## Ti4C3Bi (space group P63/mmc), N substituting for C (site 1 of 2), 4.17% N
HSE06 results
density of states within about 0.4 eV of the Fermi level: 0.387 states/eV per atom

## Ca-Ir-Zn-Ga compound Ca2Ir4ZnGa3 (space group #115), Al on the Ga site (Al_Ga) (5-fold site), 16.7% Al doping
r²SCAN results
density of states within about 0.4 eV of the Fermi level: 0.346 states/eV per atom